DFT results

## V_O with added F near the a-HfO2/a-InGa3Zn2O8 interface, at a depth of 0.1 Å in amorphous HfO2 from interface 2
HISS results
remark: one site in one model; shallow levels aren't counted
stable charge across the gap of amorphous InGa3Zn2O8: 1 e

## V_O with added H near the a-Al2O3/a-InGa3Zn2O8 interface, at a depth of 1.1 Å in amorphous InGa3Zn2O8 from interface 1
HSE06 hybrid DFT results
remark: one site in one model; shallow levels aren't counted; the passivant doesn't stay bonded at the defect; includes a wider rearrangement of the stack
stable charge across the gap of amorphous InGa3Zn2O8: 3 e